Computed values

As3 Co2 Na1 O10 (P-1)
functional: r²SCAN+U
density: 4.37 g/cm³
energy above competing phases: 3 meV/atom

Sb2(NH3)NHCl12 (P1)
functional: r²SCAN+D3
density: 2.57 g/cm³

Eu2MgH6 (P-3m1)
functional: r2SCAN
density: 5.44 g/cm³
energy above competing phases: 7 meV/atom
cohesive energy: 2.78 eV/atom

Sr5Co2Fe2O11 (Cm)
functional: r²SCAN+U
density: 5.25 g/cm³
energy above competing phases: 35 meV/atom

Fe5 Si3 Ta4 (Amm2)
functional: PBE
density: 11.42 g/cm³
energy above competing phases: 19 meV/atom
cohesive energy: 6.42 eV/atom
states at Fermi level: 0.73 per eV per atom

cerium dialuminide (P6/mmm)
functional: r2SCAN
density: 4.72 g/cm³
energy above competing phases: 62 meV/atom
cohesive energy: 4.18 eV/atom
states at Fermi level: 0.98 per eV per atom
measured: CeAl2 (Fd-3m): density 4.924 g/cm³ (X-ray density)

B2 Ce1 Ir2 (I4/mmm)
functional: r2SCAN
density: 12.12 g/cm³
energy above competing phases: 78 meV/atom
cohesive energy: 6.87 eV/atom
states at Fermi level: 0.53 per eV per atom

Fe1 I2 Li3 Se2 (Pmc2_1)
functional: r²SCAN+rVV10
density: 3.81 g/cm³
energy above competing phases: 31 meV/atom
cohesive energy: 3.30 eV/atom

Br1 I1 O1 Ta1 (C2/m)
functional: r²SCAN+rVV10
density: 6.85 g/cm³
energy above competing phases: 18 meV/atom
cohesive energy: 5.15 eV/atom

Co1 Lu1 Si1 (Pnma)
functional: r2SCAN
density: 9.24 g/cm³
energy above competing phases: -25 meV/atom
cohesive energy: 5.29 eV/atom
states at Fermi level: 0.58 per eV per atom

B2 Cs2 Cu1 O5 (Cc)
functional: r2SCAN
density: 4.52 g/cm³
energy above competing phases: 107 meV/atom
cohesive energy: 5.17 eV/atom

As1 Cu4 Te3 (Cmm2)
functional: PBEsol
density: 7.20 g/cm³
states at Fermi level: 0.41 per eV per atom

Be1 Ga1 Gd1 (P6_3/mmc)
functional: r2SCAN
density: 6.93 g/cm³
energy above competing phases: 93 meV/atom
cohesive energy: 3.98 eV/atom
states at Fermi level: 0.52 per eV per atom

Ce1 O6 Ti2 (C2/c)
functional: r2SCAN
density: 5.20 g/cm³
energy above competing phases: 40 meV/atom
cohesive energy: 6.79 eV/atom

Co1 Fe1 Mn1 Si6 (Pmm2)
functional: r2SCAN
density: 5.03 g/cm³
cohesive energy: 4.75 eV/atom
states at Fermi level: 0.224 per eV per atom

Al2 Fe3 Mn1 (C2/m)
functional: r2SCAN
density: 6.03 g/cm³
energy above competing phases: 79 meV/atom
cohesive energy: 4.22 eV/atom
states at Fermi level: 0.65 per eV per atom

Ba3 Bi2 Mn4 Pb2 (I4/mmm)
functional: r2SCAN
density: 7.05 g/cm³
energy above competing phases: 114 meV/atom
cohesive energy: 3.14 eV/atom
states at Fermi level: 0.03 per eV per atom

manganese monotelluride (Cm)
functional: r2SCAN
density: 5.26 g/cm³
cohesive energy: 3.27 eV/atom
measured: MnTe (P63/mmc): cohesive energy 585 kJ/mol (heats of formation); MnTe (hexagonal, P63/mmc): density 6 g/cm³ (298 K)

Mg2 Ru4 Sb1 Sn1 (R-3m)
functional: r2SCAN
density: 9.34 g/cm³
cohesive energy: 4.48 eV/atom
states at Fermi level: 0.82 per eV per atom

Bi1 I1 O2 Pd1 (Cmcm)
functional: r²SCAN+rVV10
density: 7.85 g/cm³
energy above competing phases: 160 meV/atom
cohesive energy: 3.58 eV/atom

Cs2 O11 Ta4 (P-3m1)
functional: r2SCAN
density: 7.69 g/cm³
cohesive energy: 6.71 eV/atom

Sr(OH)2·H2O (Pm)
functional: r²SCAN+rVV10
density: 3.06 g/cm³
energy above competing phases: 31 meV/atom
cohesive energy: 4.13 eV/atom

V2Re3Mn (P-3m1)
functional: r2SCAN
density: 14.44 g/cm³
cohesive energy: 6.12 eV/atom
states at Fermi level: 0.494 per eV per atom

Ni7 Zn1 (Fm-3m)
functional: r2SCAN
density: 9.20 g/cm³
energy above competing phases: 12 meV/atom
cohesive energy: 4.31 eV/atom
states at Fermi level: 0.97 per eV per atom